ScTaFe2(1 1 0) surface (space group Fm-3m) (thickness t = 8.6 Å) was studied in GGA-PBEsol (remark: doubtful), where its mean NN distance equals 2.497 Å, its slab thickness between the outermost nuclei equals 6.999 Å and its separation of the closest pair of atoms equals 2.443 Å.
Within GGA-PBE, fcc titanium(1 1 1) surface (thickness t = 9.5 Å) is found to have a mean NN distance of 2.769 Å, a slab thickness between the outermost nuclei of 6.880 Å and a separation of the closest pair of atoms of 2.769 Å.
Si substituting for Ge in TiRuGe (space group P4/nmm) (1 in 8) was studied in vdW-DF-cx (remark: doubtful: it includes the strain energy of another functional's geometry), where its substitutional energy equals -0.22 eV.
WTiN2(10-10) surface (space group P-3m1) (thickness t = 7.3 Å) was studied in GGA-PBEsol, where its mean NN distance equals 2.071 Å, its slab thickness between the outermost nuclei equals 6.118 Å and its separation of the closest pair of atoms equals 1.993 Å.